DFT results

[optB88-vdW//rev-vdW-DF2] NO adsorbate on the Al/Co-terminated CoAl(110) facet (remark: the same calculation in rev-vdW-DF2 missed its lab check): E_ads (negative if bound) = -2.62 eV, formation energy w.r.t. NH3(g) + H2O(g) + H2(g) = 1.47 eV
[r²SCAN+rVV10] MoCl5 on NH-covered TiN(111) (θ = 1 ML NH, next-layer N sites), molecular adsorption, coverage 1.08 nm⁻² (remark: not checked against measurements; an idealized termination): adsorption energy E_ads (negative = exothermic) = -2.46 eV
[RPBE-D3//r²SCAN+rVV10] Hf(NMe2)4 adsorbed on β-Si3N4(0001) with 6.0 NH2 and 6.0 NH per nm², molecular adsorption, coverage 0.67 nm⁻² (remark: not checked against measurements): adsorption energy E_ads (negative = exothermic) = -0.93 eV
[vdW-DF2] NMe2Pr adsorbed on bare Cu(111), coverage 1.14 per nm², intact (remark: the same calculation in r2SCAN+rVV10 missed its lab check): adsorption energy E_ads (negative = exothermic) = -0.67 eV
[ωB97M-V//r²SCAN+rVV10] Ta(NtBu)(NEt2)3 adsorbed on bare monoclinic HfO2(-111), coverage 0.57 per nm², intact (remark: not checked against measurements): adsorption energy E_ads (negative = exothermic) = -3.17 eV
[r²SCAN+rVV10] tBuNH2 adsorbed on bare Rh(111), molecular adsorption, coverage 1.01 nm⁻² (remark: this method missed its lab check): adsorption energy E_ads (negative = exothermic) = -1.66 eV
[RPBE-D3//r²SCAN+rVV10] atomic O on clean non-crystalline Al2O3, 0.90/nm² coverage (remark: not checked against measurements; one small patch, and a learned potential made the glass): adsorption energy E_ads (negative = exothermic) = -2.27 eV, Ead referenced to 0.5 O2 = 0.63 eV
[HSE06-D3//r²SCAN+rVV10] SiMe3Cl adsorbed on Si(100)-(2×1), with one OH and one H on each dimer, and every OH on the same side of the row, molecular adsorption, coverage 0.85 nm⁻² (remark: not checked against measurements): adsorption energy E_ads (negative = exothermic) = -0.53 eV
[HSE06-D3//r²SCAN+rVV10] SiH2(NHtBu)2 adsorbed on amorphous SiO2 with 4.1 Si-CH3 per nm², molecular adsorption, coverage 0.69 nm⁻² (remark: not checked against measurements; one small patch, and a learned potential made the glass): adsorption energy E_ads (negative = exothermic) = -0.79 eV
[r²SCAN+rVV10] MoO2Cl2/AlN(10-10) adsorption system with a bare substrate, molecular adsorption, coverage 1.08 nm⁻² (remark: not checked against measurements; partly dissociated, with a bond stretched by over 18%; at best metastable, as a reacted form is lower in r2SCAN+rVV10): adsorption energy E_ads (negative = exothermic) = -4.54 eV
[RPBE//rev-vdW-DF2] N(CH3)3 adsorbed on the Ni(111) surface (remark: the same calculation in rev-vdW-DF2 missed its lab check): E_ads (negative if bound) = 0.00 eV, formation energy w.r.t. CH4(g) + NH3(g) + H2(g) = 3.17 eV
[RPBE] H2O on an otherwise clean Mo(110) surface, molecular adsorption, coverage 0.89 nm⁻² (remark: the same calculation in r2SCAN+rVV10 missed its lab check; at best metastable, as a reacted form is lower in r2SCAN+rVV10): adsorption energy E_ads (negative = exothermic) = -0.31 eV
[rev-vdW-DF2] atomic F adsorbed on Si-terminated tetragonal MoSi2(112) precovered with 12.1 F per nm², surface cell area 1.24 nm² (remark: this method missed its lab check on clean surfaces; the surface itself rearranges; the layer rearranges into a higher form than its reference, and a lower one may exist; may include a further rebuilding of the surface): E_ads (negative if bound) = -4.76 eV, coverage-induced change in adsorption energy from the clean surface (positive if weaker) = 0.86 eV
[HSE06-D3//r²SCAN+rVV10] adsorbed Br2 on the hydroxylated (-111) surface of monoclinic ZrO2, with 4.5 bridging OH groups per nm², molecular adsorption, coverage 0.75 nm⁻² (remark: not checked against measurements; a bond of the surface opens): adsorption energy E_ads (negative = exothermic) = -0.90 eV
[rev-vdW-DF2] RuCp2 adsorbed on Ru(0001) precovered with 1.9 (Cp) per nm², 1.59 nm² cell (remark: this method missed its lab check on clean surfaces): E_ads (negative if bound) = -0.63 eV
[r²SCAN+rVV10] PH3 adsorbed on W(110), with half a layer of O in threefold hollows (2×1), coverage 0.88 per nm², intact (remark: not checked against measurements; at best metastable, as a reacted form is lower in r2SCAN+rVV10): adsorption energy E_ads (negative = exothermic) = -1.22 eV
[RPA+rSE@PBEsol//r²SCAN+rVV10] H2S adsorbed on a free-standing hexagonal BN monolayer, molecular adsorption, coverage 0.74 nm⁻² (remark: not checked against measurements): adsorption energy E_ads (negative = exothermic) = -0.16 eV
[r²SCAN+rVV10] Si(CH3)3Cl/MgO(100) (clean surface), molecular adsorption, coverage 0.71 nm⁻² (remark: not checked against measurements; at best metastable, as a reacted form is lower in r2SCAN+rVV10): adsorption energy E_ads (negative = exothermic) = -0.50 eV
[RPBE-D3//r²SCAN+rVV10] ZrCl4 on clean Ge(100)-p(2×2) with buckled dimers, molecular adsorption, coverage 0.78 nm⁻² (remark: the same calculation in r2SCAN+rVV10 missed its lab check): adsorption energy E_ads (negative = exothermic) = -0.90 eV
[optB88-vdW//rev-vdW-DF2] Si3H8 adsorbate on the Si/Ti-terminated Ti5Si3(0001) facet (remark: the same calculation in rev-vdW-DF2 missed its lab check; the program warned about an electronic state): E_ads (negative if bound) = -2.53 eV, formation energy referenced to gas-phase SiH4 and H2 = -2.33 eV
[RPBE-D3//r²SCAN+rVV10] HBr on hydroxylated bixbyite Y2O3(111) with 3.1 bridging OH per nm², molecular adsorption, coverage 0.52 nm⁻² (remark: not checked against measurements; at best metastable, as a reacted form is lower in r2SCAN+rVV10): adsorption energy E_ads (negative = exothermic) = -0.29 eV
[vdW-DF2] WF6 on clean CoSi2(111) with a Si-Co-Si trilayer termination, molecular adsorption, coverage 0.91 nm⁻² (remark: not checked against measurements; at best metastable, as a reacted form is lower in r2SCAN+rVV10): adsorption energy E_ads (negative = exothermic) = -0.37 eV
[vdW-DF2] WCl5 on O-precovered Ir(111) (quarter monolayer, fcc hollows, 2×2 periodicity), molecular adsorption, coverage 0.98 nm⁻² (remark: not checked against measurements; a bond of the surface opens): adsorption energy E_ads (negative = exothermic) = -2.57 eV
[r²SCAN+rVV10] In(NMe2)3 adsorbed on bare β-Ga2O3(010), molecular adsorption, coverage 0.73 nm⁻² (remark: not checked against measurements; counts from the monomer, though the vapour can be largely dimers; the surface is metastable, as it has a lower form): adsorption energy E_ads (negative = exothermic) = -6.06 eV